DFT results

Mg₂Sc₆N (Fm3̄m), (111) surface plane, slab thickness = 20.9 Å by DFT (LDA) → work function φ 3.3 eV
TaNb2VN4 (P-6m2) by DFT (PBEsol) → atomic volume 10 Å^3/atom
InAlSb₂ (P4̄m2), (100) surface plane, slab thickness = 11.2 Å by DFT (r2SCAN) → surface energy σ 0.5 J/m^2
CoNiSi₄ (Pmmn), (100) surface plane, slab thickness = 5.6 Å by DFT (PBEsol) → calculated electronic band gap 0.0 eV
Ga₂SnBi₂ (I4/mmm), (101) surface plane, slab thickness = 11.2 Å by hybrid DFT (HSE06) (remark: doubtful) → average DOS within approximately ±0.2 eV of the Fermi level 0.410 states/eV per atom
Fe₅CoPdPt₃ (Pmm2) by DFT (r2SCAN) → average DOS within approximately ±0.4 eV of the Fermi level 0.683 states/eV per atom, spin polarization around the Fermi energy -65.20 %, largest local magnetic moment (spin contribution) 3.326 μ_B, alloy formation enthalpy from the Pmmm parent compounds Fe₅CoPt₄ and Fe₅CoPd₄ -5.340 meV atom⁻¹
ScInCrF₆ (C2), point defect Fᵢ×, supercell size: 27 atoms by DFT (r2SCAN) → calculated widest band gap in the vicinity of the Fermi level 1.061 eV, calculated HOMO-LUMO energy gap ΔE_HL 1.061 eV
HgO (P3221), Pd substituting for Hg, 1 in 12 by r2SCAN+rVV10 → substitution energy E_sub 1.1 eV
NiAgCu₂Al₆ (P3m1) by DFT (PBEsol) → min. optical phonon freq. at Γ (imag. as negative) 78.09 cm⁻¹
Ga₈Te₄Se₃S (P1), point defect Bi_Se (site 2 of 3), 1 of 6 replaced by DFT (LDA) → calculated HOMO-LUMO energy gap ΔE_HL 0.000 eV
SrAgBiSe3 (P21/m), (010) surface, 8.4 Å film by r2SCAN+D3(BJ) → surface energy σ 0.7 J/m^2
ScIr₂Ga₄ (R3̄m) by hybrid DFT (HSE06) → average DOS within approximately ±0.4 eV of the Fermi level 0.358 states/eV per atom